Calculated properties

According to r²SCAN, TiAg2Al3 (Pm) has an average distance from the Ag site to its first coordination shell of 2.808 Å.